TiMoS4 in #187, neutral point defect V_S (next to 3 Mo), 24-atom cell, from the pure elements
functional: PBE+D3(BJ)
formation energy E_f: 3.51 eV

SnGeSb4Te8 in P-1, neutral Ge-on-Sb antisite (site 2 of 2), 28-atom cell, from the pure elements
functional: MACE-MPA-0 (machine-learned potential)
formation energy E_f: 0.04 eV

Rh2As in #225, neutral point defect Rh_i, 24-atom cell, As-rich
functional: DFT-PBEsol
formation energy E_f: 2.74 eV

InGa2AlSb4 in #25, neutral point defect V_Al, 32-atom cell, from the pure elements
functional: DFT-PBEsol
formation energy E_f: 2.08 eV